Relaxed structures from a DFT study of N on O's site near the interface of amorphous HfO2 on amorphous InGaZn4O7

They can include metastable forms and reference structures, such as a clean host or a free molecule. Learned potentials proposed many of the starting structures, and made any amorphous part.

A periodic cell (Ga22Hf80In22NO313Zn88, charge +4, net moment 1 μB), relaxed in HSE06:
526
Lattice="11 11 0 -11 11 0 0 0 26.5684" pbc="T T T"
O -6.624 8.62 0.083
O 3.014 6.627 0.551
O 0.199 7.243 0.607
O 2.922 17.479 0.624
O -0.087 18.152 0.6
O 6.399 8.647 0.743
In 1.389 2.518 0.831
N 5.11 8.337 0.768
Zn 1.988 8.258 0.893
O -4.225 8.947 0.862
O -1.292 9.485 0.867
In 1.505 13.508 0.873
O 9.446 9.49 0.977
Zn 0.091 10.866 0.989
Zn -0.077 21.809 0.983
Zn -3.691 7.078 1.077
O -9.233 10.002 1.173
Zn -3.529 17.765 1.156
O -4.877 5.542 1.311
Zn -8.211 8.393 1.316
O -4.917 16.436 1.329
O 1.419 4.511 1.387
O 1.826 10.023 1.394
O 5.305 10.971 1.382
Zn -5.117 12.752 1.408
Zn 5.789 12.855 1.442
O 1.295 15.473 1.449
O -5.879 10.949 1.482
In -3.048 10.489 1.564
In 7.641 10.431 1.665
Zn 4.302 5.934 1.88
Zn 4.354 17.003 1.936
O -0.254 1.583 2.002
O 4.668 8.052 1.976
Zn 3.429 10.923 2.047
Zn -7.757 11.04 2.04
O -0.16 12.61 1.997
Zn -0.894 7.922 2.198
Zn -0.9 18.93 2.246
O -3.213 12.406 2.296
Zn -5.499 9.147 2.418
O 7.651 12.37 2.411
O -8.485 12.811 2.445
O 2.665 12.743 2.458
O -5.706 14.176 2.572
O 5.294 14.286 2.574
O -2.184 4.063 2.701
Zn -4.153 4.382 2.712
Ga -1.817 2.293 2.793
O -2.602 7.202 2.764
O -6.831 7.839 2.78
Ga -1.735 13.35 2.776
O -2.219 15.092 2.757
Zn -4.202 15.307 2.799
O -2.626 18.189 2.782
Zn 1.391 5.176 3.139
Zn 1.417 16.179 3.203
O 3.372 5.553 3.53
O -3.999 9.923 3.543
O 6.992 9.832 3.641
O 3.398 16.455 3.622
Zn 0.895 1.829 3.689
O 0.045 6.461 3.675
Zn 5.381 8.741 3.652
Zn 0.977 12.773 3.682
In -7.349 14.115 3.707
In 3.663 14.21 3.735
O 0.056 17.473 3.693
O -0.774 9.142 3.917
O 4.073 10.321 3.929
O -7.099 10.601 3.93
O -0.731 20.131 3.972
In -2.025 5.663 4.127
In -2.074 16.698 4.178
Zn 5.794 11.326 4.332
O 1.676 3.543 4.351
Zn -2.866 8.644 4.43
Zn -5.291 11.199 4.36
O 1.679 14.488 4.381
O -1.086 1.834 4.512
O 2.152 8.261 4.505
O -1.052 12.828 4.491
Ga 3.66 18.126 4.483
O -3.974 4.845 4.636
O 2.181 19.335 4.628
Zn 8.318 8.802 4.707
Zn -0.923 10.91 4.719
O -4.056 15.957 4.67
Ga 0.342 7.921 4.771
Zn 10.192 10.913 4.78
Ga 0.408 18.881 4.817
Ga 3.307 6.789 4.918
O 4.97 13.026 5.009
Ga 2.713 9.956 5.103
O -9.749 11.31 5.104
O 1.31 11.255 5.051
O -6.06 13.094 5.064
O 4.962 7.576 5.17
Ga -8.275 10.04 5.162
Zn 6.32 14.329 5.521
Zn -4.732 14.418 5.536
O -2.766 7.16 5.656
O -5.97 7.393 5.655
O -2.779 18.182 5.74
O -1.024 15.902 5.848
Zn 0.93 4.595 5.855
O -1.035 4.912 5.864
Zn 0.978 15.61 5.899
Zn -1.503 3.009 6.11
Zn -4.538 6.117 6.088
O 8.877 10.32 6.106
O -2.128 10.372 6.12
Zn -1.474 14.004 6.101
O 2.344 5.936 6.267
O -5.008 10.842 6.33
O 5.987 10.781 6.32
Zn -4.56 17.266 6.27
O 2.225 16.978 6.416
O 0.059 7.866 6.58
Ga 1.188 12.301 6.62
O 0.012 18.874 6.598
Ga 1.154 1.328 6.672
Zn 5.205 8.959 6.719
O 7.723 13.334 6.72
O -3.28 13.395 6.718
Zn -5.666 8.976 6.754
O 3.276 9.508 6.81
Zn -6.372 12.25 6.774
Zn 4.669 12.251 6.774
O 0.417 2.97 6.919
O -7.63 9.631 6.854
Ga 7.649 11.429 6.935
Ga -3.349 11.485 6.925
O 0.438 13.934 6.904
O 5.32 15.474 6.901
O -5.662 15.588 6.948
In -1.611 6.543 7.327
In -1.535 17.476 7.33
Zn -0.838 9.552 7.393
O 2.848 12.099 7.381
O -8.196 12.158 7.447
Zn -0.792 20.504 7.447
Zn 3.646 16.23 7.499
Zn 3.65 5.17 7.626
O 0.024 0.297 7.697
O 0.109 11.27 7.692
Zn 1.794 18.427 7.722
Zn 1.667 7.456 7.789
O 5.899 7.628 7.912
O -3.395 5.488 7.993
O -3.239 16.356 8.044
O -4.687 8.31 8.345
Ga 2.659 10.408 8.438
In -4.405 14.601 8.427
Ga -8.344 10.419 8.46
O 5.257 12.943 8.509
O -5.785 13.007 8.494
In 6.519 14.638 8.459
Zn 0.591 3.867 8.725
O -0.239 5.641 8.691
O -1.634 8.363 8.749
O 7.64 11.135 8.732
O -3.341 11.236 8.734
Zn 0.68 14.867 8.699
O -0.201 16.609 8.717
O 3.22 6.764 8.791
O 1.394 9.099 8.841
O -1.638 19.348 8.809
O 1.398 20.07 8.773
O 2.636 15.089 8.927
O 3.446 17.866 8.903
O 2.553 4.071 8.967
Zn -7.717 13.288 9.225
Zn 3.339 13.299 9.219
Ga 0.204 0.899 9.437
Zn 4.491 8.162 9.381
Ga 0.275 11.91 9.426
Zn -6.385 8.322 9.463
O 4.213 10.125 9.517
In -4.206 17.424 9.52
In -4.261 6.437 9.623
O -6.83 10.226 9.604
Zn 5.764 11.403 9.597
Zn -5.27 11.514 9.601
O -0.358 2.567 9.813
In -3.326 9.326 9.799
O -9.007 11.699 9.842
O 2.081 11.723 9.803
O -0.252 13.585 9.807
In 7.944 9.42 9.988
O -5.656 15.933 10.046
O 5.355 15.872 10.032
In -0.101 8.975 10.332
Ga -0.694 5.956 10.437
O 10.062 10.843 10.372
O -0.899 10.906 10.369
Zn -2.755 12.331 10.434
O -3.659 14.101 10.412
O 7.382 14.145 10.41
Ga -0.676 16.92 10.448
In 0.054 19.952 10.406
In 3.286 5.477 10.483
Zn 8.258 12.406 10.49
In 3.3 16.469 10.476
O 6.28 8.155 10.564
O -4.934 7.976 10.846
O -2.538 6.13 10.855
O -2.531 17.127 10.852
O 0.52 7.164 11.069
O -4.114 10.972 11.085
O 6.977 11.026 11.134
O -6.963 13.088 11.052
O 4.093 13.054 11.051
O 0.61 18.082 11.056
Zn 5.582 14.327 11.385
Zn -5.452 14.354 11.366
O 3.812 7.303 11.482
O -2.07 8.892 11.484
In -7.666 10.966 11.541
In 3.364 10.968 11.518
Zn -2.533 4.296 11.633
Zn -2.559 15.262 11.596
O -1.881 19.857 11.634
O -0.514 4.582 11.675
O -0.566 15.554 11.699
Zn -0.209 2.654 11.775
Zn -0.211 13.626 11.765
O -9.4 9.757 11.923
O 1.603 9.867 11.944
Zn 2.109 8.013 12.095
O 2.308 15.578 12.096
O 3.754 17.861 12.107
O 2.394 4.697 12.188
Zn -1.578 10.649 12.245
Zn 2.112 18.911 12.211
Ga 5.321 8.048 12.256
Zn 9.52 10.682 12.313
O -1.919 12.617 12.278
O 9.124 12.632 12.326
Zn -8.246 13.678 12.431
Zn 2.772 13.652 12.418
O 4.807 9.77 12.532
Zn -2.629 18.332 12.544
Zn -2.656 7.398 12.551
Ga -5.806 7.935 12.571
O -6.291 9.711 12.578
Zn -4.64 10.783 12.94
O 1.029 1.835 12.974
Zn 6.405 10.857 12.991
O 1.035 12.846 12.988
Zn 0.557 5.518 13.085
Zn 0.544 16.448 13.087
O -5.869 15.008 13.187
O 5.172 15.014 13.175
O 6.516 7.074 13.262
O -4.415 7.044 13.415
O -7.268 11.911 13.46
O 3.782 11.924 13.461
O -2.826 15.117 13.526
O -2.778 4.144 13.553
Zn 3.504 16.115 13.618
O 1.5 7.179 13.717
Zn -9.898 10.87 13.739
Zn 1.058 10.893 13.701
Zn 3.478 4.965 13.829
O -4.468 12.616 13.783
O 6.602 12.663 13.819
Ga -2.746 13.291 13.837
O 1.4 18.112 13.804
O -1.369 6.682 13.858
O -0.788 9.997 13.871
Ga 8.326 13.324 13.903
Zn -4.509 16.124 13.901
O -1.408 17.656 13.89
O -0.742 21.006 13.944
Zn -4.484 5.101 13.968
Zn -0.187 8.163 14.302
O -3.839 9.612 14.298
O 7.192 9.606 14.291
O 2.923 3.129 14.443
O 2.983 14.191 14.415
Zn -0.234 19.133 14.352
O -0.055 4.305 14.632
Zn -6.902 10.237 14.621
Zn 4.085 10.27 14.618
O -6.467 8.195 14.74
Hf -6.193 13.198 14.709
Hf 4.837 13.251 14.688
O -0.083 15.269 14.651
O 4.51 8.251 14.786
O -8.79 9.704 14.899
O 2.183 9.77 14.926
Hf 1.073 2.668 15.008
Hf 1.149 13.714 14.99
O -1.591 1.604 15.205
O -1.732 12.543 15.17
Hf -1.733 16.268 15.35
Hf -1.694 5.302 15.355
Hf 2.596 7.743 15.425
Hf 8.772 10.324 15.402
Hf -2.253 10.351 15.372
O 3.122 16.752 15.437
Hf 2.589 18.705 15.443
O 3.064 5.766 15.519
Hf -4.484 7.863 15.53
Hf 6.494 7.893 15.474
O -3.758 16.935 15.526
O -3.712 5.921 15.608
O -9.986 11.83 15.62
O 0.954 11.899 15.632
O -6.217 11.665 16.034
O 4.793 11.707 16.024
O 5.132 14.784 16.045
O 0.646 7.948 16.134
O -2.512 8.36 16.101
O -5.949 14.761 16.052
O -2.506 19.359 16.101
O -2.773 3.798 16.231
O -2.843 14.794 16.23
O 0.657 18.965 16.185
O 7.567 11.514 16.511
O -0.741 10.02 16.616
O -3.447 11.454 16.585
O -0.749 21.012 16.677
O 1.785 3.295 16.817
O 1.839 14.332 16.818
Hf -9.673 10.26 16.896
Hf 1.313 10.3 16.875
O -5.606 6.567 17.02
O 5.407 6.573 17.02
O -5.11 9.093 17.038
O 5.921 9.111 17.005
Hf 3.405 15.63 17.108
O -1.195 17.036 17.132
Hf 3.354 4.597 17.174
O -1.161 6.047 17.154
O -8.085 8.767 17.204
O 2.901 8.765 17.216
Hf -2.27 13.092 17.205
Hf 8.764 13.1 17.219
Hf -4.393 4.742 17.363
Hf -0.908 8.069 17.439
Hf -4.433 15.733 17.354
Hf -0.904 19.039 17.473
Hf 5.878 11.081 17.643
Hf -5.141 11.055 17.691
O -0.758 14.519 18.035
O -0.747 3.519 18.092
O -9.049 11.681 18.119
O 1.944 11.714 18.097
Hf -6.516 7.925 18.196
Hf 4.502 7.94 18.167
O -0.832 1.046 18.303
O -0.869 12.048 18.31
O -3.768 13.832 18.319
O 7.265 13.892 18.317
O 2.972 17.22 18.304
O 2.999 6.218 18.355
Hf 0.911 2.287 18.531
Hf 0.904 13.315 18.507
O -6.114 15.248 18.511
O 4.896 15.274 18.5
O 0.324 9.4 18.646
O -3.332 16.797 18.736
O 0.334 20.395 18.675
O -3.31 5.833 18.758
O -2.241 8.663 18.922
O 4.749 9.896 18.938
O -2.242 19.66 18.939
O -6.283 9.87 18.986
O 7.518 11.304 18.972
O -3.522 11.24 19.051
O 2.334 3.791 19.197
Hf -1.442 5.109 19.189
O -5.918 12.469 19.23
O 5.108 12.505 19.197
O 2.318 14.792 19.226
Hf -1.469 16.078 19.174
O 0.347 6.877 19.397
O 0.297 17.864 19.36
Hf -1.635 10.602 19.566
Hf 9.372 10.615 19.561
O -5.365 7.416 19.846
O 5.65 7.451 19.842
Hf 1.859 16.685 20.048
Hf 1.89 5.685 20.073
Hf -6.813 14.194 20.089
Hf 4.187 14.238 20.076
Hf -3.333 7.67 20.279
Hf 7.665 7.684 20.296
Hf -3.803 12.957 20.305
Hf 7.21 13.013 20.253
O -2.365 3.655 20.403
Hf 1.069 8.746 20.367
O -2.357 14.598 20.363
Hf 1.038 19.745 20.396
O 0.626 1.988 20.542
Hf 4.347 10.978 20.516
O 0.619 12.988 20.522
O 2.776 7.567 20.641
O 2.404 10.295 20.559
Hf -6.661 10.948 20.579
O 2.749 18.566 20.614
O -0.049 4.674 20.746
O -8.618 10.27 20.664
O -0.075 15.66 20.723
O 8.967 12.137 20.821
O -1.984 6.41 20.916
O -2.028 12.09 20.87
O -2.041 17.374 20.93
O -0.109 10.319 21.062
O -5.107 14.391 21.107
O 5.9 14.399 21.115
O -0.152 21.326 21.077
O 3.566 4.962 21.197
O -7.681 12.642 21.208
O 3.328 12.665 21.158
O 3.575 16.013 21.177
O -2.615 9.491 21.317
O 8.317 9.528 21.286
O -4.852 11.497 21.438
O 6.184 11.521 21.372
Hf -1.001 2.727 21.569
Hf -1.009 13.709 21.561
Hf -6.308 7.382 21.671
Hf 4.695 7.412 21.662
Hf 1.586 11.706 21.81
O -6.284 9.424 21.918
O 4.749 9.47 21.866
Hf -9.44 11.703 21.87
O -0.028 7.978 22.128
O -0.112 18.971 22.108
O -4.269 7.966 22.158
O 6.706 7.995 22.21
O 1.378 16.951 22.303
Hf -0.74 5.871 22.407
O 1.419 5.961 22.358
Hf -0.767 16.856 22.415
O 5.732 5.887 22.644
Hf 6.655 10.073 22.589
O -5.26 5.89 22.671
Hf -4.391 10.022 22.706
O -3.154 13.527 22.671
O 7.873 13.524 22.704
Hf -1.112 9.866 22.843
Hf 6.56 15.08 22.946
Hf -1.063 20.872 22.915
O -0.198 1.15 22.956
O 1.745 3.242 22.964
O 1.675 9.722 23.017
O -0.13 12.133 22.968
O 1.76 14.287 23.01
Hf -4.478 15.049 22.956
Hf 2.971 4.661 23.122
O -9.559 9.731 23.106
Hf 2.957 15.736 23.119
O -0.688 3.937 23.201
O -0.711 14.923 23.187
O 3.569 7.329 23.349
O -2.701 5.504 23.403
O -2.734 16.494 23.445
O 3.531 18.26 23.351
Hf 1.548 7.729 23.505
O 8.286 10.901 23.534
Hf 1.493 18.695 23.494
O -2.708 10.87 23.576
O -6.381 14.462 23.624
O 4.627 14.521 23.629
O 2.424 12.002 23.748
O -8.714 11.967 23.843
O -2.142 8.281 23.855
O -2.272 19.343 23.887
Hf -3.878 7.07 24.098
Hf -3.89 18.037 24.084
O -5.283 11.578 24.23
O 5.739 11.566 24.207
Hf 0.532 2.465 24.474
O -4.92 8.879 24.488
Hf 0.509 13.517 24.488
O -0.085 17.752 24.516
O 0.051 6.732 24.601
Hf -3.257 12.5 24.642
Hf 7.796 12.532 24.616
O 5.66 8.692 24.686
O -0.13 9.609 24.749
O 2.584 5.73 24.845
Hf -6.984 12.865 24.833
Hf 4.002 12.98 24.817
O 2.413 16.691 24.85
Zn -1.868 4.181 24.873
O 7.183 14.595 24.947
Zn -1.889 15.139 24.884
O -0.307 20.715 24.889
Hf 1.838 10.502 24.957
O -3.838 14.556 24.955
O -1.465 2.128 25.129
Hf -9.212 10.421 25.136
O -1.475 13.109 25.099
O 5.606 6.016 25.246
O -5.392 6.141 25.264
O 2.122 19.39 25.293
Hf -7.103 7.151 25.448
Hf 4.078 7.225 25.367
O 2.357 8.524 25.352
O 2.37 2.938 25.587
O 2.398 13.926 25.615
O -0.025 4.128 25.734
Hf -1.149 8.099 25.664
O -0.043 15.14 25.728
Hf -1.213 19.106 25.702
O -7.347 11.027 25.752
O 3.661 11.065 25.788
O -2.742 6.912 25.929
Hf 5.56 10.368 25.893
O -2.857 17.959 25.947
Hf -5.445 10.186 26.02
O 0.805 11.934 26.01
O 0.742 0.936 26.067
O 7.349 11.233 26.249
Zn 5.925 15.415 26.238
Hf 1.151 5.614 26.284
O -3.729 11.386 26.314
O 5.147 13.585 26.325
Zn -5.129 15.308 26.256
O -5.929 13.542 26.366
Hf 1.05 16.675 26.399
